Calculated properties

1. amine-functionalized monoclinic HfO2(001) bearing 3.8 bridging NH2 and 3.8 bridging OH groups per square nanometer, surface N atom (bonded to 3 H and Hf; donating an H bond to O; 0.9 Å above the adsorbate-free surface's top heavy atom) beside reacted HCOOH (split into CHO2 (on Hf) and H (on N)), adsorption density 0.95 nm⁻²: PBEsol ΔSCF on r2SCAN+rVV10 geometries (remark: its lab check passed, but had no case like this; the surface is metastable, as it has a lower form; other products may be lower) N 1s binding energy (referenced to the vacuum level of the adsorbate-free surface, calibrated to one measured line) 405.05 eV